Computed values

## bare Ru(0001) slab, (benzene)(1,3-cyclohexadiene)ruthenium adsorbed on a full inhibitor layer of acetylacetone (enol) (bound by Hacac → C5H7O2* + ½ H2; 2.5 per nm²), less one molecule per cell,, 1.57 nm² surface unit cell
rev-vdW-DF2//r2SCAN+rVV10 results
remark: not checked against measurements
molecular adsorption energy (negative if bound): -0.77 eV

## amorphous SiO₂ with 4.1 OH per 100 Å² of surface, MoCl5 adsorbed on a full inhibitor layer of bis(dimethylamino)dimethylsilane (bound by SiMe2(NMe2)2 + H* → SiC4H12N* + C2H7N; 2.1 per nm²), less one molecule per cell,, 1.45 nm² surface unit cell
r2SCAN+rVV10 results
remark: not checked against measurements; a better pose may have been missed; one patch of a glass that a learned potential made; the reference layer relaxed to a lower form; the slab has a lower form
molecular adsorption energy (negative if bound): -0.81 eV